Calculations on tetragonal titanium chromium nitride (TiCrN) in P4/nmm, tetragonal with PET-OMat-S (machine-learned potential) yield an elastic constant C44 of 124.4 GPa, a Poisson's ratio (Hill average) of 0.243, a longitudinal speed of sound in a polycrystal of 8.484 km/s, a transverse speed of sound in a polycrystal of 4.943 km/s and an elastic Debye temperature of 746.0 K.
Calculations on tetragonal V-W compound V5W4 in I4/mmm, tetragonal with PET-MAD-S 1.6 (machine-learned potential) yield an elastic constant C44 of 60.54 GPa, a highest zone-centre vibration of the computed cell of 276.8 cm⁻¹, a Poisson's ratio (Hill average) of 0.339, a longitudinal speed of sound in a polycrystal of 4.764 km/s, a transverse speed of sound in a polycrystal of 2.349 km/s and an elastic Debye temperature of 321.0 K.
Calculations on In2AsBi in I-42d with SevenNet-l3i5 (machine-learned potential) yield an elastic constant C44 of 16.67 GPa, a Poisson's ratio (Hill average) of 0.365, a longitudinal speed of sound in a polycrystal of 3.244 km/s, a transverse speed of sound in a polycrystal of 1.497 km/s and an elastic Debye temperature of 154.1 K.
With DFT-PBEsol, we obtain for rhombohedral Zn3Hg2Se3Te2 in R3m, rhombohedral an elastic constant C44 of 17.23 GPa, a Poisson's ratio (Hill average) of 0.337, a longitudinal speed of sound in a polycrystal of 3.393 km/s, a transverse speed of sound in a polycrystal of 1.683 km/s and an elastic Debye temperature of 187.3 K.